Relaxed structures from a DFT study of a regular Si atom (as a self-trapping site) near the interface of HfO2/SiO2 on Si(110)

They can include metastable forms and reference structures, such as a clean host or a free molecule. Learned potentials proposed many of the starting structures, and made any amorphous part.

A periodic cell (H4Hf34O130Si122), relaxed in r2SCAN:
290
Lattice="10.8885 0 0 0 11.549 0 -0.6497 0.8591 35.8661" pbc="T T T"
Si 2.389 5.838 0.16
Si 8.01 5.976 0.242
Si 6.691 7.945 0.237
Si 2.536 9.85 0.241
Si 6.745 3.939 0.322
Si 1.173 7.896 0.316
Si 7.884 10.007 0.313
Si 2.568 2.112 0.437
Si 1.212 0.204 0.545
Si 6.478 0.348 0.502
Si 8.079 2.024 0.5
Si 1.093 3.921 0.505
Si 3.909 5.934 2.068
Si 5.338 4.04 2.249
Si 9.323 5.948 2.243
Si 5.289 7.877 2.164
Si 3.872 9.772 2.212
Si 9.311 9.82 2.244
Si 3.913 2.151 2.348
Si 10.709 7.886 2.273
Si 10.746 0.139 2.434
Si 5.163 0.177 2.382
Si 9.419 2.067 2.396
Si 10.68 4.023 2.416
Si 2.572 5.95 4.099
Si 6.6 7.855 4.142
Si 6.622 0.15 4.225
Si 2.526 2.122 4.243
Si 7.967 2.084 4.236
Si 6.642 4.036 4.203
Si 7.992 5.959 4.181
Si 1.171 7.855 4.2
Si 2.55 9.757 4.184
Si 7.975 9.771 4.187
Si 1.229 0.149 4.285
Si 1.188 4.051 4.282
Si 5.261 0.156 6.136
Si 10.702 0.151 6.138
Si 3.916 2.094 6.136
Si 5.267 4.021 6.112
Si 3.894 5.936 6.079
Si 9.34 5.946 6.115
Si 5.263 7.847 6.08
Si 10.721 7.851 6.14
Si 3.918 9.769 6.111
Si 9.339 9.769 6.122
Si 9.348 2.087 6.156
Si 10.703 4.025 6.197
Si 6.618 4.005 8.039
Si 7.972 5.935 8.022
Si 6.591 7.84 8.015
Si 2.563 9.773 8.046
Si 7.956 9.761 8.043
Si 1.207 11.694 8.007
Si 2.553 2.083 8.054
Si 7.98 2.082 8.082
Si 1.187 4.001 8.121
Si 2.557 5.916 8.053
Si 1.206 7.854 8.057
Si 6.61 11.705 8.06
Si 10.68 11.675 9.844
Si 9.397 5.941 9.887
Si 5.225 7.833 9.938
Si 3.869 2.087 10.007
Si 9.38 2.063 9.991
Si 5.288 3.974 9.982
Si 3.896 5.878 10.018
Si -0.157 7.862 9.972
Si 3.886 9.771 10.012
Si 9.332 9.764 9.954
Si 5.239 11.7 9.976
Si -0.182 4.014 10.057
Si 1.111 11.676 11.723
Si 2.356 2.111 11.847
Si 6.836 3.959 11.779
Si 8.059 5.941 11.769
Si 6.68 7.823 11.767
Si 1.224 7.803 11.889
Si 2.498 9.78 11.947
Si 8 9.773 11.906
Si 6.616 11.702 11.872
Si 8.074 1.983 11.951
Si 2.533 5.881 11.981
Si 1.012 4.012 12.116
Si 5.361 4.021 13.507
Si 3.819 2.263 13.605
Si 5.103 0.332 13.652
Si 5.375 7.941 13.678
Si -0.141 11.643 13.668
Si 4.067 5.936 13.79
Si 9.244 5.943 13.772
Si -0.113 7.729 13.792
Si 9.466 9.636 13.782
Si 4.034 9.815 13.754
Si 9.207 1.827 14.062
Si 10.391 3.929 14.111
O 1.228 11.757 14.637
H 5.811 0.583 14.909
H 8.254 6.154 14.867
O 6.328 8.286 14.974
O 3.283 2.724 15.134
O 5.644 3.886 15.177
O 8.748 9.286 15.23
O 8.218 1.406 15.344
O 3.512 5.412 15.287
O 0.696 7.781 15.25
O 3.693 9.488 15.346
O 0.143 4.156 15.643
Si 4.122 3.97 15.835
Si 7.296 9.149 15.932
O 6.87 10.705 16.159
Si 1.249 11.485 16.22
O 0.344 10.162 16.435
Si 7.641 0.52 16.598
Si 0.75 8.601 16.641
Si 3.348 9.758 16.888
O 2.694 11.246 16.889
O 0.613 1.192 16.951
Si 10.555 4.412 17.155
O 9.004 4.936 17.251
O 7.305 8.37 17.327
O 2.252 8.611 17.264
O 4.116 3.868 17.423
O 6.537 1.375 17.466
O 8.849 11.686 17.605
O -0.284 8.055 17.728
O 0.689 5.387 17.924
O 4.492 9.769 18.025
O 10.417 3.087 18.073
Si 0.576 1.911 18.371
Si 8.131 4.747 18.578
O 6.924 5.791 18.743
Si 6.56 1.87 19.005
O 2.005 2.373 18.983
O 7.276 3.358 18.962
Hf 7.071 7.868 19.178
Hf 3.665 3.791 19.339
Si 10.371 7.988 19.322
Si 1.131 5.573 19.493
O 8.927 7.366 19.523
Hf 9.201 11.158 19.466
O 0.03 0.976 19.609
O 2.73 5.542 19.558
Si 4.299 9.522 19.637
O 5.137 2.185 19.754
O 4.904 7.987 19.817
O 7.708 9.783 19.774
O 7.421 0.858 19.947
O 0.603 7.029 20.002
O 10.416 9.485 20.015
O 8.863 4.76 20.07
O 2.805 9.828 20.15
O 0.529 4.393 20.425
O 4.963 4.88 20.609
O 5.27 10.38 20.596
Hf 6.949 4.715 20.915
Hf 1.647 1.519 21.074
O 3.034 3.003 21.125
O 6.731 6.742 21.136
Hf 4.557 6.772 21.525
Hf 6.958 10.877 21.506
O 9.084 11.382 21.509
O 3.218 0.55 21.798
Hf 10.104 4.676 21.907
Hf 4.624 2.165 21.985
O 0.762 11.264 22.017
O 6.448 3.115 22.084
O 3.114 8.038 22.073
Hf 2.524 10.061 22.142
Hf 10.048 9.513 22.232
O 9.629 7.542 22.276
O 7.773 9.293 22.489
O 8.122 5.127 22.598
O 5.714 12.076 22.631
O 9.463 2.921 22.707
O 1.038 2.223 22.825
O 3.392 5.649 22.822
Hf 7.789 7.253 22.881
O 0.542 5.561 22.967
O 0.99 8.867 22.972
Hf 10.159 0.934 23.234
O 5.633 7.492 23.177
Hf 1.763 7.029 23.46
O 3.787 2.948 23.719
Hf 7.614 2.955 23.802
O 3.824 10.1 23.766
O 8.269 1.041 23.942
O 9.773 10.545 23.893
O 5.988 4.758 24.457
Hf 4.016 4.893 24.545
Hf 5.024 11.733 24.578
Hf 1.934 2.333 24.745
Hf 4.858 8.568 24.676
O 6.317 10.169 24.669
O 6.074 1.946 24.817
O 8.309 6.852 24.818
O 3.312 7.19 24.857
O 0.218 1.179 25.013
O 3.175 0.824 25.264
O 2.092 4.314 25.279
O 0.664 6.842 25.364
Hf 8.303 10.598 25.443
O 7.974 3.591 25.683
Hf 7.145 5.518 26.043
O 5.852 7.142 26.044
O 9.784 9.31 26.038
Hf 9.806 7.42 26.155
O 8.886 12.091 26.52
O 4.51 9.301 26.646
O 3.891 5.467 26.663
O 5.311 11.858 26.655
Hf 6.459 2.401 26.77
Hf 1.748 5.723 26.808
O 1.618 2.085 26.889
O 7.401 9.851 27.097
Hf -0.082 12.104 27.058
O 4.413 2.614 27.192
Hf 3.282 0.836 27.418
O 6.23 4.337 27.425
O 8.586 6.195 27.354
O 1.757 10.884 27.39
Hf 4.456 7.39 27.501
O 0.146 4.702 27.571
O 2.443 7.594 27.614
O -0.113 7.453 28.005
Hf 5.762 10.25 27.952
Hf 1.126 9.089 28.273
Hf 4.392 4.224 28.43
O -0.407 1.782 28.503
O 2.456 4.61 28.486
O -0.497 10.49 28.481
O 6.815 1.715 28.554
Hf 1.05 3.082 28.703
Hf 9.777 5.702 28.987
O 5.374 8.546 28.973
O 4.318 11.486 29.031
O 4.887 6.101 29.059
O 2.653 1.881 29.27
O 8.025 11.335 29.648
O 8.258 4.657 29.746
Si 9.487 10.661 29.824
Si 7.311 1.204 29.991
O 0.194 4.359 30.139
O 1.745 9.006 30.082
O 4.701 3.334 30.31
O 9.152 9.187 30.294
Hf 4.111 1.182 30.612
O 8.357 2.225 30.65
O 9.763 6.774 30.653
Hf 5.356 7.243 30.668
O 6.037 0.951 30.945
O -0.488 11.475 30.874
Si 8.178 3.777 31.091
O 7.228 7.525 31.071
Si 8.784 7.921 31.202
O 3.991 8.431 31.398
Si 2.394 8.506 31.497
O 0.416 2.318 31.634
Si 0.056 3.905 31.707
Si 5.195 4.067 31.721
O 4.821 5.613 31.739
O 6.792 3.928 31.901
O 1.804 7.046 31.882
Si -0.234 0.899 32.121
O 9.399 4.112 32.129
O 3.28 11.78 32.117
O 1.12 4.661 32.658
O 9.018 8.379 32.738
O 1.972 9.513 32.677
O 4.417 3.082 32.785
O 9.264 1.107 32.915
Si 2.269 11.033 33.136
O 0.849 11.794 33.111
Si 1.296 6.205 33.156
O -0.174 6.638 33.641
Si 9.581 7.69 34.065
Si 4.338 3.031 34.419
Si 8.938 1.135 34.487
O 2.279 6.416 34.451
O 2.748 10.947 34.696
O 8.411 6.884 34.839
O 8.113 2.474 34.898
O 2.792 3.037 34.891
O 5.097 4.384 34.921
H 5.133 8.775 34.916
O 8.157 11.308 34.871
O 5.02 1.663 34.975
O 10.245 8.832 35.001
O -0.538 1.24 35.225
H -0.504 4.611 35.233
